Simulation summary

compound; case; method; remark; ¹⁷O isotropic hyperfine coupling constant [MHz]; smallest-magnitude principal value of the ¹⁷O hyperfine tensor [MHz]; oxygen-17 principal hyperfine parameter A of intermediate magnitude [MHz]; ¹⁷O hyperfine coupling A_zz (largest-magnitude principal value) [MHz]
low-density non-crystalline InGaZnO₄ (mass density 4.75 g/cm³); "O atom (neighbours Ga at 1.85 Å (which has 4 O), Zn at 1.91 Å (3 O), Ga at 1.92 Å (3 O); 3.11 Å from the defect) at an O vacancy holding two H (charge +1; as H2; the missing O was bonded to 1 Ga and 2 Zn; nearest metals Ga at 1.8 Å, Zn at 2.6 Å, Zn at 2.8 Å, In at 3.1 Å and Ga at 3.7 Å)"; HSE06 on r2SCAN geometries; "not checked against measurements; a learned potential made the glass; the structure isn't a minimum in HSE06; this form is never the stable one in HSE06"; -100; -86.0; -87.0; -126